Simulation summary

According to DFT (PBE), a (11-20) slab of hcp Ir (6.9 Å thin film) has an average nearest-neighbor distance of 2.618 Å, a film thickness (nucleus to nucleus) of 5.202 Å and a minimum interatomic distance of 2.604 Å.
According to DFT (PBEsol), the (110) surface of rock-salt YBi (Fm-3m) (11.0 Å film) has an average nearest-neighbor distance of 3.075 Å, a film thickness (nucleus to nucleus) of 9.296 Å and a minimum interatomic distance of 2.998 Å.
At the DFT (PBEsol) level, a (110) film of indium antimonide (InSb) (approx. thickness 9 Å, As instead of the outermost Sb) shows an average nearest-neighbor distance of 2.698 Å, a vertical distance between the top and bottom atoms of 7.071 Å and a nearest-neighbour separation between a substitutional atom and the host film of 2.646 Å.
At the DFT (PBEsol) level, a (10-10) slab of wurtzite BN (11.0 Å thin film) shows an average nearest-neighbor distance of 1.510 Å, a film thickness (nucleus to nucleus) of 9.417 Å and a minimum interatomic distance of 1.391 Å.
At the DFT (PBE) level, a (110) slab of BeCo intermetallic (Pm-3m) (5.5 Å thin film) shows an average nearest-neighbor distance of 2.231 Å, a film thickness (nucleus to nucleus) of 3.635 Å and a minimum interatomic distance of 2.228 Å.
According to DFT (r2SCAN), a (101) slab of W<sub>4</sub>Mo<sub>3</sub> intermetallic (I4/mmm) (9.3 Å thin film) has an average nearest-neighbor distance of 2.622 Å, a film thickness (nucleus to nucleus) of 8.476 Å and a minimum interatomic distance of 2.553 Å.
At the DFT (PBE) level, the (100) surface of PtNiSi2 (Pmn21) (7.0 Å film) shows an average nearest-neighbor distance of 2.321 Å, a film thickness (nucleus to nucleus) of 5.221 Å and a minimum interatomic distance of 2.244 Å.
At the DFT (r2SCAN) level, the (001) surface of scheelite SrWO4 (I41/a) (11.8 Å film) shows an average nearest-neighbor distance of 1.922 Å, a film thickness (nucleus to nucleus) of 10.80 Å and a minimum interatomic distance of 1.774 Å.
According to DFT (PBE), the (11-20) surface of ScVC2 (R-3m) (7.7 Å film) has an average nearest-neighbor distance of 2.059 Å, a film thickness (nucleus to nucleus) of 6.295 Å and a minimum interatomic distance of 1.919 Å.
At the DFT (PBE) level, the (100) surface of In3PAsSb (Imm2) (8.9 Å film) shows an average nearest-neighbor distance of 2.651 Å, a film thickness (nucleus to nucleus) of 7.312 Å and a minimum interatomic distance of 2.556 Å.
At the DFT (PBE) level, the (11-20) surface of CaCN2 (R-3m) (7.4 Å film) shows an average nearest-neighbor distance of 1.520 Å, a film thickness (nucleus to nucleus) of 5.503 Å and a minimum interatomic distance of 1.235 Å.
At the rev-vdW-DF2 level, a sheet of GeBi<sub>2</sub>Te<sub>4</sub> (R3m) (thickness of 2 layers) shows an average nearest-neighbor distance of 3.035 Å, a vertical distance between the top and bottom atoms of 25.31 Å and an average interlayer spacing of 14.04 Å.
According to DFT (PBEsol), a (010) slab of Ge<sub>2</sub>Sb<sub>2</sub>Te<sub>5</sub> (Cm) (12.0 Å thin film) has an average nearest-neighbor distance of 2.790 Å, a film thickness (nucleus to nucleus) of 9.786 Å and a minimum interatomic distance of 2.727 Å.
According to DFT (PBEsol), a (0001) film of aluminum oxide (Al<sub>2</sub>O<sub>3</sub>) (approx. thickness 13 Å, Ga instead of the outermost Al) has an average nearest-neighbor distance of 1.833 Å, a vertical distance between the top and bottom atoms of 11.25 Å and a nearest-neighbour separation between a substitutional atom and the host film of 1.760 Å.
At the DFT (PBEsol) level, a (100) slab of matlockite (PbFCl) (P4/nmm) (6.1 Å thin film) shows an average nearest-neighbor distance of 2.573 Å, a film thickness (nucleus to nucleus) of 4.320 Å and a minimum interatomic distance of 2.310 Å.
According to PBE+D3(BJ), a sheet of HfSSe (P3m1) (thickness of 4 layers) has an average nearest-neighbor distance of 2.585 Å, a vertical distance between the top and bottom atoms of 20.86 Å and an average interlayer spacing of 5.936 Å.
According to DFT (PBE), a (0001) slab of yttrium oxide (Y<sub>2</sub>O<sub>3</sub>) (R-3c) (10.1 Å thin film) has an average nearest-neighbor distance of 2.170 Å, a film thickness (nucleus to nucleus) of 8.692 Å and a minimum interatomic distance of 2.063 Å.
At the DFT (PBEsol) level, a (11-20) slab of Cd<sub>2</sub>AsCl (P3m1) (6.6 Å thin film) shows an average nearest-neighbor distance of 2.552 Å, a film thickness (nucleus to nucleus) of 5.098 Å and a minimum interatomic distance of 2.503 Å.
According to DFT (PBEsol), a (10-10) slab of SiGe<sub>5</sub>C<sub>6</sub> (P31m) (9.5 Å thin film) has an average nearest-neighbor distance of 1.725 Å, a film thickness (nucleus to nucleus) of 8.362 Å and a minimum interatomic distance of 1.346 Å.
According to DFT (PBEsol), a (101) film of PtPd (about 14 Å thick ({111} on the underlying cubic axes), with Ru for the outermost Pt) has an average nearest-neighbor distance of 2.668 Å, a vertical distance between the top and bottom atoms of 11.32 Å and a nearest-neighbour separation between a substitutional atom and the host film of 2.563 Å.
At the DFT (r2SCAN) level, the (010) surface of In2AlGaP4 (Cm) (8.1 Å film) shows an average nearest-neighbor distance of 2.390 Å, a film thickness (nucleus to nucleus) of 6.621 Å and a minimum interatomic distance of 2.318 Å.
At the DFT (PBEsol) level, a (001) film of lithium titanium oxide (LiTiO<sub>2</sub>) (approx. thickness 8 Å, Ni instead of the outermost Ti) shows an average nearest-neighbor distance of 1.978 Å, a vertical distance between the top and bottom atoms of 7.054 Å and a nearest-neighbour separation between a substitutional atom and the host film of 2.015 Å.
According to DFT (PBE), the (001) surface of FePdSi2 (P21) (18.7 Å film) (remark: doubtful) has an average nearest-neighbor distance of 2.361 Å, a film thickness (nucleus to nucleus) of 17.46 Å and a minimum interatomic distance of 2.291 Å.
According to DFT (PBE), a (100) slab of rutile-type IrO<sub>2</sub> (11.4 Å thin film) has an average nearest-neighbor distance of 1.969 Å, a film thickness (nucleus to nucleus) of 11.01 Å and a minimum interatomic distance of 1.954 Å.